Calculated properties

Compound & Case & Theory & Remark & Result \\
\hline
Be + Hg system (two neutral atoms in free space) & lowest electronic state found, unrestricted calculation & scalar-relativistic r2SCAN & - & net number of unpaired spins at a separation of 0.45 Å 2; net number of unpaired spins at a separation of 0.5 Å 2; net number of unpaired spins at a separation of 0.6 Å 2; net number of unpaired spins at a separation of 0.7 Å 2; net number of unpaired spins at a separation of 0.8 Å 2; net number of unpaired spins at a separation of 0.9 Å 2 \\
Br + In system (two neutral atoms in free space) & lowest electronic state found, unrestricted calculation & scalar-relativistic r2SCAN & spin-contaminated, so the true ground state's may differ & net number of unpaired spins at a separation of 0.5 Å 2 \\
S + Xe system (two neutral atoms in free space) & lowest electronic state found, unrestricted calculation & scalar-relativistic ωB97M-V & unlike r2SCAN's & net number of unpaired spins at a separation of 2.6 Å 0.00 \\
an isolated pair of neutral Rb and Ba atoms & lowest electronic state found, spin-unrestricted & scalar-relativistic r2SCAN & - & net number of unpaired spins at a separation of 1.5 Å 3; net number of unpaired spins at a separation of 1.6 Å 1; net number of unpaired spins at a separation of 1.8 Å 1; net number of unpaired spins at a separation of 2 Å 1; net number of unpaired spins at a separation of 4 Å 1 \\
Al + Mn system (two neutral atoms in free space) & lowest electronic state found, unrestricted calculation & scalar-relativistic r2SCAN & spin-contaminated, so the true ground state's may differ & net number of unpaired spins at a separation of 0.8 Å 0.00; net number of unpaired spins at a separation of 1.6 Å 4; net number of unpaired spins at a separation of 1.8 Å 4; net number of unpaired spins at a separation of 2 Å 4; net number of unpaired spins at a separation of 2.2 Å 4 \\
H + Hf system (two neutral atoms in free space) & lowest electronic state found, unrestricted calculation & scalar-relativistic r2SCAN & spin-contaminated, so the true ground state's may differ & net number of unpaired spins at a separation of 0.07 Å 3; net number of unpaired spins at a separation of 0.1 Å 3; net number of unpaired spins at a separation of 0.125 Å 3; net number of unpaired spins at a separation of 0.15 Å 3; net number of unpaired spins at a separation of 0.25 Å 3; net number of unpaired spins at a separation of 0.3 Å 3 \\
Ca + Ag system (two neutral atoms in free space) & lowest electronic state found, unrestricted calculation & scalar-relativistic LDA & unlike r2SCAN's & net number of unpaired spins at a separation of 0.6 Å 1 \\
Ge + Zr system (two neutral atoms in free space) & lowest electronic state found, unrestricted calculation & scalar-relativistic r2SCAN & - & net number of unpaired spins at a separation of 0.7 Å 2; net number of unpaired spins at a separation of 0.8 Å 2; net number of unpaired spins at a separation of 0.9 Å 2; net number of unpaired spins at a separation of 1 Å 2; net number of unpaired spins at a separation of 1.1 Å 2; net number of unpaired spins at a separation of 1.2 Å 2 \\
Cl + Sc system (two neutral atoms in free space) & lowest electronic state found, unrestricted calculation & scalar-relativistic MP2 & unlike r2SCAN's & net number of unpaired spins at a separation of 1 Å 0.00; net number of unpaired spins at a separation of 1.1 Å 0.00; net number of unpaired spins at a separation of 1.2 Å 0.00; net number of unpaired spins at a separation of 2 Å 0.00 \\
an isolated pair of neutral Fe and Au atoms & lowest electronic state found, spin-unrestricted & scalar-relativistic LDA & unlike r2SCAN's & net number of unpaired spins at a separation of 0.6 Å 1; net number of unpaired spins at a separation of 1.5 Å 3; net number of unpaired spins at a separation of 1.6 Å 3 \\
Se + Hg system (two neutral atoms in free space) & lowest electronic state found, unrestricted calculation & scalar-relativistic r2SCAN & - & net number of unpaired spins at a separation of 0.4 Å 2; net number of unpaired spins at a separation of 0.45 Å 2; net number of unpaired spins at a separation of 0.5 Å 0.00; net number of unpaired spins at a separation of 0.8 Å 0.00; net number of unpaired spins at a separation of 0.9 Å 0.00; net number of unpaired spins at a separation of 1 Å 0.00 \\
S + V system (two neutral atoms in free space) & lowest electronic state found, unrestricted calculation & scalar-relativistic Hartree-Fock & unlike r2SCAN's & net number of unpaired spins at a separation of 0.8 Å 5; net number of unpaired spins at a separation of 1.2 Å 5; net number of unpaired spins at a separation of 1.3 Å 1; net number of unpaired spins at a separation of 1.4 Å 1 \\
an isolated pair of neutral Sc and Zr atoms & lowest electronic state found, spin-unrestricted & scalar-relativistic r2SCAN & spin-contaminated, so the true ground state's may differ & net number of unpaired spins at a separation of 2.2 Å 3 \\
Ga + Te system (two neutral atoms in free space) & lowest electronic state found, unrestricted calculation & scalar-relativistic r2SCAN & the basis may hold a barely bound electron too tightly & net number of unpaired spins at a separation of 0.4 Å 1 \\
V + Sb system (two neutral atoms in free space) & lowest electronic state found, unrestricted calculation & scalar-relativistic r2SCAN & - & net number of unpaired spins at a separation of 0.8 Å 0.00; net number of unpaired spins at a separation of 0.9 Å 0.00; net number of unpaired spins at a separation of 1 Å 0.00; net number of unpaired spins at a separation of 1.1 Å 0.00; net number of unpaired spins at a separation of 1.2 Å 4; net number of unpaired spins at a separation of 1.3 Å 4 \\
Ni + Bi system (two neutral atoms in free space) & lowest electronic state found, unrestricted calculation & scalar-relativistic r2SCAN & spin-contaminated, so the true ground state's may differ & net number of unpaired spins at a separation of 0.35 Å 3 \\
an isolated pair of neutral V and Re atoms & lowest electronic state found, spin-unrestricted & scalar-relativistic r2SCAN & - & net number of unpaired spins at a separation of 0.7 Å 0.00; net number of unpaired spins at a separation of 0.8 Å 0.00; net number of unpaired spins at a separation of 0.9 Å 0.00; net number of unpaired spins at a separation of 1 Å 0.00; net number of unpaired spins at a separation of 1.1 Å 0.00; net number of unpaired spins at a separation of 1.2 Å 0.00 \\
K + Sn system (two neutral atoms in free space) & lowest electronic state found, unrestricted calculation & scalar-relativistic MP2 & unlike r2SCAN's & net number of unpaired spins at a separation of 0.9 Å 1 \\
Si + Sr system (two neutral atoms in free space) & lowest electronic state found, unrestricted calculation & scalar-relativistic MP2 & unlike r2SCAN's & net number of unpaired spins at a separation of 0.7 Å 0.00 \\
Ti + Xe system (two neutral atoms in free space) & lowest electronic state found, unrestricted calculation & scalar-relativistic MP2 & unlike r2SCAN's & net number of unpaired spins at a separation of 1.5 Å 2; net number of unpaired spins at a separation of 1.8 Å 2; net number of unpaired spins at a separation of 2.2 Å 2; net number of unpaired spins at a separation of 2.6 Å 2; net number of unpaired spins at a separation of 2.8 Å 2; net number of unpaired spins at a separation of 3 Å 2 \\
an isolated pair of neutral N and Rb atoms & lowest electronic state found, spin-unrestricted & scalar-relativistic LDA & unlike r2SCAN's & net number of unpaired spins at a separation of 1.8 Å 0.00 \\
Ca + Y system (two neutral atoms in free space) & lowest electronic state found, unrestricted calculation & scalar-relativistic Hartree-Fock & unlike r2SCAN's & net number of unpaired spins at a separation of 0.25 Å 5; net number of unpaired spins at a separation of 1.2 Å 5; net number of unpaired spins at a separation of 2.2 Å 1; net number of unpaired spins at a separation of 2.4 Å 1 \\
Mo + Tc system (two neutral atoms in free space) & lowest electronic state found, unrestricted calculation & scalar-relativistic r2SCAN & - & net number of unpaired spins at a separation of 0.3 Å 3; net number of unpaired spins at a separation of 0.35 Å 1; net number of unpaired spins at a separation of 0.45 Å 3; net number of unpaired spins at a separation of 0.5 Å 3; net number of unpaired spins at a separation of 0.6 Å 3; net number of unpaired spins at a separation of 0.7 Å 3 \\
Na + Cr system (two neutral atoms in free space) & lowest electronic state found, unrestricted calculation & scalar-relativistic r2SCAN & - & net number of unpaired spins at a separation of 0.45 Å 1; net number of unpaired spins at a separation of 0.5 Å 3; net number of unpaired spins at a separation of 0.6 Å 3; net number of unpaired spins at a separation of 0.7 Å 3; net number of unpaired spins at a separation of 0.8 Å 1; net number of unpaired spins at a separation of 0.9 Å 3 \\
Tc + Ru system (two neutral atoms in free space) & lowest electronic state found, unrestricted calculation & scalar-relativistic LDA & unlike r2SCAN's & net number of unpaired spins at a separation of 0.7 Å 3; net number of unpaired spins at a separation of 2 Å 1 \\
an isolated pair of neutral He and Co atoms & lowest electronic state found, spin-unrestricted & scalar-relativistic r2SCAN & - & net number of unpaired spins at a separation of 0.25 Å 1; net number of unpaired spins at a separation of 0.3 Å 1; net number of unpaired spins at a separation of 0.35 Å 1; net number of unpaired spins at a separation of 0.4 Å 1; net number of unpaired spins at a separation of 0.45 Å 1; net number of unpaired spins at a separation of 0.5 Å 1 \\
Al + Kr system (two neutral atoms in free space) & lowest electronic state found, unrestricted calculation & scalar-relativistic r2SCAN & - & net number of unpaired spins at a separation of 3 Å 1; net number of unpaired spins at a separation of 3.25 Å 1 \\
Mg + Rh system (two neutral atoms in free space) & lowest electronic state found, unrestricted calculation & scalar-relativistic LDA & unlike r2SCAN's & net number of unpaired spins at a separation of 0.7 Å 1 \\
Se + Re system (two neutral atoms in free space) & lowest electronic state found, unrestricted calculation & scalar-relativistic CCSD(T) & unlike r2SCAN's & net number of unpaired spins at a separation of 1.8 Å 1; net number of unpaired spins at a separation of 2 Å 3 \\
Ca + Cr system (two neutral atoms in free space) & lowest electronic state found, unrestricted calculation & scalar-relativistic r2SCAN & spin-contaminated, so the true ground state's may differ & net number of unpaired spins at a separation of 1.1 Å 0.00; net number of unpaired spins at a separation of 1.2 Å 0.00; net number of unpaired spins at a separation of 1.3 Å 0.00; net number of unpaired spins at a separation of 1.4 Å 0.00; net number of unpaired spins at a separation of 1.5 Å 0.00; net number of unpaired spins at a separation of 1.8 Å 4 \\
Ca + Rb system (two neutral atoms in free space) & lowest electronic state found, unrestricted calculation & scalar-relativistic LDA & unlike r2SCAN's & net number of unpaired spins at a separation of 1 Å 1 \\
Rb + Pb system (two neutral atoms in free space) & lowest electronic state found, unrestricted calculation & scalar-relativistic CCSD(T) & unlike r2SCAN's & net number of unpaired spins at a separation of 0.6 Å 3 \\